DFT results

delta-AuSn by hybrid DFT (HSE06) => density of states within about 0.2 eV of the Fermi energy 0.304 states/eV per atom, average v_F 12.62 10⁵ m/s, Hill-averaged shear modulus G_H 22.07 GPa, E_VRH 60.77 GPa, elastic stiffness constant C11 103.1 GPa, elastic stiffness constant C12 78.25 GPa [lab value: Young's modulus 87 GPa (δ, bulk specimen, nanoindentation)]
Hf2VSe4Te2 (Cm) by DFT (LDA) => calculated energy band gap 0.0 eV